Computed values

DFT-LDA run on gadolinium-doped Hf0.5Zr0.5O2, monoclinic P21/c polymorph, 6.25% cation-site substitution, 1.56% of O sites vacant as compensation, clamped to the polar phase's (001) plane at +2% biaxial strain, in its own lowest orientation, one quasi-random Hf15Zr15Gd2O63 cell (remark: not checked against measurements) finished: mean static relative permittivity at constant strain = 18.1, low-frequency clamped dielectric constant normal to the film, long and twofold axes in-plane = 20.4, direction-averaged optical permittivity = 5.04, smallest principal static relative permittivity, strain-clamped = 15.6, intermediate principal value of the clamped static dielectric tensor = 18.3, greatest principal value of the static relative permittivity tensor at zero strain change = 20.4
r2SCAN+rVV10 with PBEsol's Born charges and ε∞ run on Ruddlesden-Popper Sr5Ti4O13, (001) film at +2% biaxial strain, space group Cmc21, the ideal Ruddlesden-Popper cell's axes a ≤ b, single domain at 0 K and fixed strain (remark: this method missed its lab check; the cell is polar, so this may be a frozen ferroelectric's response) finished: average static permittivity ⟨ε_s⟩ = 68.1, out-of-plane static dielectric constant = 34.6, static dielectric constant ε_0 in the a direction = 84.8, static dielectric constant along b = 84.8, static ε_r along c = 34.6
DFT (r2SCAN) run on tetragonal (P42/nmc) Hf0.5Zr0.5O2 co-doped with Y on 6.25% and Ge on 3.12% of the cation sites, with compensating vacancies on 1.56% of the O sites, stress-free, one quasi-random Zr15Hf14Y2GeO63 cell (remark: the same calculation in r2SCAN+rVV10 missed its lab check) finished: mean static relative permittivity at constant strain = 39.0, smallest principal static relative permittivity, strain-clamped = 20.2, intermediate principal value of the clamped static dielectric tensor = 46.3, greatest principal value of the static relative permittivity tensor at zero strain change = 50.5
DFT-LDA run on rock-salt MgO with 4 Be for Mg in 16 formula units, one quasi-random cell, (111) film at 0% biaxial strain, space group P1, pseudocubic axes a ≤ b ≤ c, single domain at 0 K and fixed strain (remark: the same calculation in r2SCAN+rVV10 missed its lab check; for one orientation of the dopants; r2SCAN+rVV10 misses the rise in permittivity seen in real (Be,Mg)O films) finished: average static permittivity ⟨ε_s⟩ = 9.80, out-of-plane static dielectric constant = 9.13, static dielectric constant ε_0 in the a direction = 9.44, static dielectric constant along b = 9.92, static ε_r along c = 10.0
hybrid DFT (HSE06) run on Ge,Ti-codoped polar orthorhombic Hf0.5Zr0.5O2 (Pca2₁) with 6.25% Ge and 6.25% Ti on the cation sites, stress-free, one quasi-random Hf14Zr14Ge2Ti2O64 cell (remark: the polar phase is strongly distorted) finished: mean static relative permittivity at constant strain = 29.5, static dielectric constant along the long a axis at fixed strain = 19.9, low-frequency dielectric constant along [010], clamped cell = 31.5, static dielectric constant along the polar c axis at fixed strain = 37.1
DFT (PBEsol) run on P42/nmc tetragonal ZrO2, Pb on 6.25% of cation sites, compensating O vacancies on 3.12% of O sites, stress-free, one quasi-random Zr30Pb2O62 cell (remark: the same calculation in r2SCAN+rVV10 missed its lab check; the tetragonal cell is distorted, and is tetragonal only on average) finished: mean static relative permittivity at constant strain = 39.1, smallest principal static relative permittivity, strain-clamped = 34.2, intermediate principal value of the clamped static dielectric tensor = 35.2, greatest principal value of the static relative permittivity tensor at zero strain change = 47.8
DFT (r2SCAN) run on monoclinic ZrO2 (P21/c) alloyed with Ca and Nb at 3.12% and 6.25% of the metal sites, respectively, stress-free, one quasi-random Zr29Nb2CaO64 cell finished: mean static relative permittivity at constant strain = 21.1, smallest principal static relative permittivity, strain-clamped = 16.9, intermediate principal value of the clamped static dielectric tensor = 22.2, greatest principal value of the static relative permittivity tensor at zero strain change = 24.0
hybrid DFT (HSE06) run on monoclinic ZrO2, space group P21/c, with Si substituted on 18.8% of the cation sublattice, stress-free, one quasi-random Zr26Si6O64 cell (remark: a more distorted form of the stress-free monoclinic phase is lower) finished: mean static relative permittivity at constant strain = 20.5, smallest principal static relative permittivity, strain-clamped = 17.2, intermediate principal value of the clamped static dielectric tensor = 19.8, greatest principal value of the static relative permittivity tensor at zero strain change = 24.4
r2SCAN+rVV10 run on polar orthorhombic (Pca21) ZrO2 with Nb on 3.12% of the cation sites and N on 1.56% of the anion sites, stress-free, one quasi-random Zr31NbO63N cell finished: mean static relative permittivity at constant strain = 25.6, static dielectric constant along the long a axis at fixed strain = 21.6, low-frequency dielectric constant along [010], clamped cell = 27.5, static dielectric constant along the polar c axis at fixed strain = 27.9
DFT (PBEsol) run on P42/nmc tetragonal HfO2, Y on 6.25% of cation sites, compensating O vacancies on 1.56% of O sites, clamped to the polar phase's (111) plane at -2% biaxial strain, in its own lowest orientation, one quasi-random Hf30Y2O63 cell (remark: the same calculation in r2SCAN+rVV10 missed its lab check; the tetragonal cell is distorted, and is tetragonal only on average) finished: mean static relative permittivity at constant strain = 30.4, clamped static out-of-plane κ for a fourfold axis about 55° to the film normal = 27.7, smallest principal static relative permittivity, strain-clamped = 19.4, intermediate principal value of the clamped static dielectric tensor = 32.1, greatest principal value of the static relative permittivity tensor at zero strain change = 39.6
r2SCAN+rVV10 run on Pca2₁ HfO2 with 6.25% Si on the cation sites, (001) film at -2% biaxial strain, one quasi-random Hf30Si2O64 cell (remark: not checked against measurements) finished: mean static relative permittivity at constant strain = 22.9, out-of-plane static dielectric constant at fixed strain = 26.9, direction-averaged optical permittivity = 4.67, static dielectric constant along the long a axis at fixed strain = 18.2, low-frequency dielectric constant along [010], clamped cell = 23.6, static dielectric constant along the polar c axis at fixed strain = 26.9
DFT-LDA run on monoclinic (P21/c) ZrO2 with La on 6.25% of the cation sites and compensating vacancies on 1.56% of the O sites, clamped to the polar phase's (111) plane at +2% biaxial strain, in its own lowest orientation, one quasi-random Zr30La2O63 cell (remark: not checked against measurements) finished: mean static relative permittivity at constant strain = 21.5, static relative permittivity perpendicular to the film plane, strain held fixed, long axis inclined about 55° and twofold axis about 55° to the normal, the normal within the obtuse monoclinic angle = 21.8, direction-averaged optical permittivity = 5.43, smallest principal static relative permittivity, strain-clamped = 18.7, intermediate principal value of the clamped static dielectric tensor = 22.2, greatest principal value of the static relative permittivity tensor at zero strain change = 23.6